First-principles data

CsRbKNaS2 (space group No. 25) by DFT (LDA) -> mixing energy relative to CsRbNa2S2 and CsRbK2S2 in the P4mm structure 26.16 meV/atom